First-principles data

[transition-state theory on r2SCAN+rVV10] pristine Ru(0001), reaction Hf(NMe2)4 → Hf(NMe2)3* + NMe2* (Hf(NMe2)4 = tetrakis(dimethylamido)hafnium) at a full inhibitor layer of butylamine (bound by BuNH2 → C4H10N* + ½ H2; 2.5 per nm²), 1.57 nm² supercell, gas pressure 10 Pa (remark: not checked against measurements; from a constrained structure, not a true saddle; the final products' energy is unknown; the inhibitors move aside, over an unknown barrier; with estimated vibrations): log₁₀ of the net reaction rate per surface site (s⁻¹) at 150 °C, side reactions ignored = -22.9, log₁₀ of the net reaction rate per surface site (s⁻¹) at 250 °C, side reactions ignored = -19.8, log₁₀ of the net reaction rate per surface site (s⁻¹) at 350 °C, side reactions ignored = -17.7
[r²SCAN] Ca/Ta co-substituted wurtzite GaN with cation-site fractions of 25% Ca and 12.5% Ta, stress-free, single Ga30Ca12Ta6N48 special quasirandom structure, lowest-barrier path found without constraints for polarization reversal in 48 formula units (remark: not checked against measurements): polarisation switching barrier = 52.2 meV per formula unit
[B2GP-PLYP-D3(BJ)//ωB97X-D3(BJ)] gas-phase dissociation TaPhF4 → TaPhF3 + F (remark: not checked against measurements): bond dissociation energy at 0 K = 6.21 eV
[r2SCAN ΔSCF] a-InGaZnO (In:Ga:Zn = 3:2:1), In atom (with a share of the trapped electrons; neighbours O at 2.13, 2.21 and 2.46 Å; nearest metal Ga at 2.89 Å; 3.28 Å from the defect) at interstitial H (charge -1; as a hydroxyl; nearest metals Ga at 2.4 Å, Zn at 2.6 Å, In at 2.7 Å, Ga at 2.8 Å and In at 2.9 Å) (remark: not checked against measurements; a learned potential made the glass; it may ionize in a larger cell; metals trap two of the electrons, and in HSE06 such forms are almost never as stable as charge +1; without the cell's charged background, about 0.2 eV higher per unit of positive charge): In 3d core-level shift (CLS) from the mean In binding energy in the pristine film = -0.36 eV
[r2SCAN+rVV10] layered hexagonal GaN alloyed with Er (25% of the cation sublattice), flat layers imposed, fully relaxed, single Ga36Er12N48 SQS: effective CN of Ga = 3.6, average bond distance of Ga to its bonded neighbors = 1.976 Å, effective CN of Er = 4.7, average bond distance of Er to its bonded neighbors = 2.237 Å, effective CN of N = 3.6, average bond distance of N to its bonded neighbors = 2.021 Å
[harmonic transition-state theory on optB88-vdW//rev-vdW-DF2] *MoOF3 → *MoOF2 + *F on Mo(110) predosed with oxygen to 10.7 atoms nm⁻², supercell area of 1.12 nm² (remark: the same calculation in rev-vdW-DF2 missed its lab check on clean surfaces' barriers; the layer rearranges into a higher form than its reference, and a lower one may exist; the layer has a lower arrangement that the search missed): 200 °C forward rate constant, log10(k/s⁻¹) = 5.1, 300 °C forward rate constant, log10(k/s⁻¹) = 6.5, 400 °C forward rate constant, log10(k/s⁻¹) = 7.4
[PBEsol] 180° wall between polar domains on the (10-10) plane of wurtzite AlP, zigzag inversion domain boundary IDB* (remark: not checked against measurements): DW energy = 196.2 mJ/m², areal energy barrier for rigid domain-wall motion by one step = 415.8 mJ/m², ΔP (across the wall) = 184.1 μC/cm²
[HSE06//r2SCAN+rVV10] hydroxylated monoclinic HfO2(-111) at 2.3 terminal and 2.3 bridging OH per 100 Å², after adsorbing 0.8 HCl per 100 Å², 1.31 nm² supercell: modification-induced vacuum level shift, measured against the potential deep inside the slab = 0.26 eV
[HSE06 on r2SCAN geometries] amorphous In-Ga-Zn oxide (In:Ga:Zn = 3:1:1), O atom (bonded to 3 In and 1 Ga; 3.20 Å from the defect) at interstitial H (charge -1; as a hydroxyl; nearest metals Ga at 2.3 Å, In at 2.5 Å, In at 2.5 Å, In at 2.8 Å and Ga at 2.9 Å) (remark: such values missed their lab check; a learned potential made the glass; it may ionize in a larger cell; metals trap two of the electrons, and in HSE06 such forms are almost never as stable as charge +1; includes a lasting rearrangement of the glass): ¹⁷O QCC (C_Q) = -3.42 MHz
[transition-state theory on r2SCAN+rVV10] amorphous TiO2 with 4.1 OH per nm², tetrakis(dimethylamido)titanium adsorbed on a full inhibitor layer of butanethiol (bound by BuSH + OH* → C4H9S* + H2O; 2.7 per nm²), less one molecule per cell,, 1.46 nm² cell, gas at 10 Pa (remark: not checked against measurements; one patch of a glass that a learned potential made; with estimated vibrations): log10 θ_eq of the intact molecule at 250 °C, neglecting reactions = -1.6
[RPBE] an O vacancy near the interface of amorphous SiO2 on amorphous InGaZnO4, 5.9 Å into the amorphous SiO2 from interface 2, total charge 0, reaction: Si-Si + H2 → Si-H + H-Si (remark: one path at one site in one model; may include a change elsewhere in the stack; not checked against measurements): energy change from the isolated neutral site and gaseous H2 to the initial state = 0.21 eV, TS energy referenced to the separated reactants, neutral site and gas-phase H2 = 2.84 eV, relative energy of the final state (zero: separated neutral site and H2 gas molecule) = 1.03 eV
[HSE06] V_OH defect (one H inside an O vacancy) in a-In-Ga-Zn-O with In:Ga:Zn = 2:1:2 (remark: a learned potential made the glass; not checked against measurements; the RPA puts such levels lower in energy; leaves out sites that trap nothing; some of its traps are shallow in r2SCAN, and may ionise in a larger cell): site-to-site variation (standard deviation) of the +1/-1 defect level = 0.18 eV, σ of ε(+1/-1) over sites, after any downhill hop at each charge = 0.24 eV